Computed values

Calculations on YNiGa2 (space group Cmcm, No. 63) with DFT (LDA) yield a modulus of elasticity in shear of 57 GPa and a Young's modulus of elasticity of 145 GPa.

With DFT-r2SCAN, we obtain for HfZrOsPdSb2 (space group Pmm2, No. 25) a density of 10.59 g/cm^3, an energy relative to the most stable decomposition products of 3 meV/atom and an atomisation energy per atom of 5.67 eV atom⁻¹.

With DFT-r2SCAN, we obtain for holmium oxysulfate (space group C2/c, No. 15) a volumetric lattice heat capacity CV/V at 298 K from r2SCAN harmonic phonons of 2.51 MJ/(m³·K).

With DFT-r2SCAN, we obtain for TiFeRhAl (space group P4/nmm, No. 129) a density of 7.51 g/cm^3, an energy relative to the most stable decomposition products of -50 meV/atom, an atomisation energy per atom of 5.36 eV atom⁻¹ and a total density of states (TDOS) at EF of 0.02 per eV per atom.